First-principles data

r²SCAN gives an O atom (bonded to 1 In, 1 Ga and 1 Zn at 1.84 to 2.12 Å) in reduced-density amorphous InGaZnO$_4$ (ρ = 5.24 g cm⁻³) (defect-free, melt-quenched sample 1) (remark: such values missed their lab check; a learned potential made the glass; the sign means little, as η is near 1) a ¹⁷O quadrupole coupling constant (C_Q) of 4.18 MHz and an electric field gradient asymmetry parameter of 0.98.